At the rev-vdW-DF2 level, cyclo[CH2CH2CH2CH2CH2CH] adsorbed on Ir(111) shows a shortest C–Ir bond length between adsorbate and surface of 2.16 Å and a longest C–C bond in the adsorbed species of 1.53 Å.